{"compound": "plutonium arsenide (PuAs)", "space_group": "Fm-3m", "method": "HSE06", "net magnetic moment [μB per atom]": 2.50, "measured": "saturation moment per atom 0.175 μB (NaCl type, extrapolated to 0 K)"}
{"compound": "L12 FePd3", "space_group": "Pm-3m", "system": "at 7.5 GPa", "method": "HSE06", "net magnetic moment [μB per atom]": 1.13, "measured": "FePd3 (Cu3Au type, Pm-3m) at ambient pressure: saturation moment per atom 1.09 μB (0 K, ordered state)"}
{"compound": "magnesium metagermanate (MgGeO3)", "space_group": "R32", "method": "r2SCAN", "elastic constant C33 [GPa]": 386.9, "elastic constant C44 [GPa]": 109.4, "Poisson's ratio (Hill average)": 0.260, "longitudinal speed of sound in a polycrystal [km/s]": 8.311, "transverse speed of sound in a polycrystal [km/s]": 4.731, "elastic Debye temperature [K]": 736.7, "measured": "MgGeO3 (ilmenite structure, R-3): longitudinal speed of sound 7.97 km/s (polycrystal), transverse speed of sound 4.21 km/s (polycrystal)"}
{"compound": "Hf3Pb", "space_group": "Cmcm", "system": "on the lattice of Hf3Sn", "method": "r2SCAN", "density of states within about 0.2 eV of the Fermi level [states/eV per atom]": 0.697}
{"compound": "WSnO4", "space_group": "Pnna", "method": "PBEsol", "mean electron effective mass [electron masses]": 1.65}
{"compound": "Cl6 I1 Sb1", "space_group": "P-421m", "method": "LDA", "remark": "doubtful: it includes the strain energy of another functional's geometry", "formation energy [eV per atom]": -0.63}
{"compound": "C18H12Br4", "space_group": "P-1", "method": "rVV10", "remark": "doubtful", "hole mass (harmonic mean over directions) [m_e]": 0.491}
{"compound": "Al3 Cu2 Ir1 Mn3", "space_group": "P-62m", "system": "at 12 GPa", "method": "LDA", "density of states within about 0.2 eV of the Fermi level [states/eV per atom]": 0.557, "spin polarisation near the Fermi level [%]": -38.96, "largest spin moment on one atom [μB]": 2.840}